Computed values

PBE gives TiGeO4 (Cmmm, No. 65) a volume of 10 Å³/atom.
PET-OMAD-S (machine-learned potential) predicts that AlGa2P3 (P3m1, No. 156) has a volume of 20 Å³/atom.